Calculated properties

Crystal; Space group; Method; Surface energy [J/m²]
rhombohedral SnBiAsS(10-14) surface; #160; r²SCAN+rVV10; 0.46